Calculated properties

We ran DFT (r2SCAN) on KBe2InF8 (C2/m, monoclinic) and found that its formation energy per atom is -3.2 eV/atom.
When Rh3Ir5 (Pmm2) is calculated with DFT (r2SCAN), the formation energy per atom is 0.0 eV/atom.